Crystal & Symmetry & Case & Theory & Density of electronic states g(E) within roughly 0.4 eV on either side of the Fermi level [states/eV per atom] \\
\hline
tetragonal TiInN$_2$ & P4/mmm, tetragonal & superlattice with a 1 + 1 repeat & MS2 & 0.417 \\